First-principles data

| compound | symmetry | system | method | remark | ⁹³Nb quadrupolar coupling constant (CQ) [MHz] |
|---|---|---|---|---|---|
| monoclinic HfO2 | P21/c | Nb-Si pair (NbHf–SiHf), charge -1, spin 1, about C1 symmetry, nucleus: Nb with 7 O at 2.10 to 2.31 Å, part of the defect and with the most spin | r²SCAN on HSE06 geometries | not checked against measurements | -57.3 |